Simulation summary

| Formula | Space group | Case | Method | Remark | Result | measured |
|---|---|---|---|---|---|---|
| Ag1 Br1 Cl1 Na1 | R3m | - | GGA-PBE | - | lattice constant a 4.145 Å; c lattice constant 19.70 Å; ρ 4.184 g/cm³; nearest-neighbor distance averaged over all atoms 2.850 Å | - |
| Bi3SbSe3Te3 | - | sheet | HSE06 | - | CBM depth below vacuum 4.79 eV | - |
| As2 Ga3 Sb1 | Imm2 | -1% equibiaxial strain in (100) | GGA-PBEsol | - | calculated band gap 0.24 eV | - |
| Cr2 K3 Li1 O8 | P-3m1 | - | SevenNet-0 (machine-learned potential) | - | bulk modulus B0 32 GPa | - |
| K6BiSbO8 | P2 | - | GGA-PBEsol | doubtful | hole eff. mass (directional harmonic avg.) 4.275 mₑ | - |
| Fe2 K1 Sb2 | I4/mmm | - | GGA-PBE | - | degree of spin polarisation around EF 2.64 %; largest on-site spin moment 2.187 μB | - |
| Ge1 Pt4 Si1 | C2/m | under 6 GPa pressure | GGA-PBEsol | - | maximum first-shell bond length around silicon 2.479 Å; ΔV/V0 -2.606 % | - |
| shandite-type Co3InSnS2 | - | - | GGA-PBEsol | - | ΔEf -0.46 eV atom⁻¹ | - |
| anatase TiO2 | I41/amd | +1.6% biaxial strain in the (100) plane, other dimensions held | mBJ | - | effective mass of electrons 0.90 mₑ | unstrained TiO2 (anatase, I41/amd): electron mass 1 m_e (smallest effective mass, slightly oxygen-deficient) |
| Ag1 W3 | P2/m | - | GGA-PBE | - | calculated band gap 0.00 eV | - |
| Co2 Ir1 Ti1 | P4/mmm | +1% equibiaxial strain in (110) | MACE-MPA-0 (machine-learned potential) | - | strain-induced change in total energy 2.891 meV/atom; mean biaxial stress (tension positive) 3.595 GPa | - |
| Li1 Na1 S2 | P63/mmc | -3% equibiaxial strain in (0001) | WC | - | effective mass of electrons 0.34 mₑ | - |
| S3 Sn1 Sr1 | Amm2 | - | GGA-PBE | - | N(E) within ~0.2 eV of EF 0.253 states/eV per atom | - |
| Al7 Co2 Cu3 Ru2 | P4mm | under 3 GPa pressure | GGA-PBE | - | lattice constant a 2.950 Å; c lattice constant 20.45 Å; ρ 6.524 g/cm³; nearest-neighbor distance averaged over all atoms 2.525 Å; shortest bond length from Al to its first coordination sphere 2.450 Å; maximum first-shell bond length around aluminum 3.028 Å | - |
| WSnSe4 | P-6m2 | - | rev-vdW-DF2 | - | ΔEf -0.21 eV atom⁻¹ | - |
| Ge1 Mn1 Na2 O4 | Pc | - | PBE+U | - | lattice constant a 5.512 Å; cell length b 5.854 Å; c lattice constant 9.050 Å; lattice angle β of the conventional cell 127.4 deg | - |